DFT results

| crystal | space group | system | method | remark | result |
|---|---|---|---|---|---|
| β-Nb₂C | - | shear strain of +2.25% between the [112̄0] and [11̄00] directions | PET-OMat-S (machine-learned potential) | - | E(ε) − E(0) 1.808 meV atom⁻¹; tangential stress 1.953 GPa |
| Ca₂BiNbO₆ | C2/m | uniaxial [010] strain of -3% | SevenNet-0 (machine-learned potential) | - | E(ε) − E(0) 5.704 meV atom⁻¹; σ_uniaxial (tensile > 0) -4.221 GPa |
| α-AgGaO₂ | - | uniaxial [0001] strain of +1.6% | LDA | - | E(ε) − E(0) 3.789 meV atom⁻¹; σ_uniaxial (tensile > 0) 6.748 GPa |
| MgCdGe | F-43m | +2.25% uniaxial strain along [111] | LDA | - | E(ε) − E(0) 2.027 meV atom⁻¹; σ_uniaxial (tensile > 0) 1.469 GPa |
| Cu₃Ag₃In₂ | R3̄m | +1.5% (101̄0) biaxial strain | PET-OMat-S (machine-learned potential) | - | E(ε) − E(0) 2.409 meV atom⁻¹; mean in-plane normal stress in the tension-positive convention 1.535 GPa |
| Nb₃TaVN₅ | Cm | -2% (001) biaxial strain | GGA-PBEsol | - | E(ε) − E(0) 19.65 meV atom⁻¹; mean in-plane normal stress in the tension-positive convention -15.64 GPa |
| Pt₄Cu₃Al | I4/mmm | -2% (001) biaxial strain | MACE-MPA-0 (machine-learned potential) | - | E(ε) − E(0) 5.524 meV atom⁻¹; mean in-plane normal stress in the tension-positive convention -3.355 GPa |
| rutile MgF2 | P42/mnm | -2% biaxial strain in the (001) plane | CHGNet 0.3.0 (machine-learned potential) | - | E(ε) − E(0) 4.552 meV atom⁻¹; mean in-plane normal stress in the tension-positive convention -3.375 GPa |
| ordered MoS₀.₅Se₁.₅ | P3m1 | -1.5% (0001) biaxial strain | PET-OMat-S+D3(BJ) (machine-learned potential) | - | E(ε) − E(0) 6.146 meV atom⁻¹; mean in-plane normal stress in the tension-positive convention -3.502 GPa |
| Hg₅ZnSe₅Te | P3 | +2% (0001) biaxial strain | OFR2 | - | E(ε) − E(0) 5.855 meV atom⁻¹; mean in-plane normal stress in the tension-positive convention 1.591 GPa |
| CoNi₃Al₄ | Pmmm | +2% (100) biaxial strain | GGA-PBEsol | doubtful | E(ε) − E(0) 5.057 meV atom⁻¹ |
| ScTiHf₂Pd₁₂ | I4/mmm | uniaxial [100] strain of -0.5% | SevenNet-0 (machine-learned potential) | - | E(ε) − E(0) 0.157 meV atom⁻¹; σ_uniaxial (tensile > 0) -0.639 GPa |